ωB97X-D3(BJ) predicts that gaseous Mg(OAc)2⁻ (doublet, anion of: bis(acetato)magnesium) (remark: the ion is at best metastable) has a shortest Mg-O distance (center to ligand) of 2.099 Å, a longest Mg-O distance (center to ligand) of 2.152 Å, a smallest O-Mg-O angle of 62 degrees and a largest O-Mg-O angle of 147 degrees.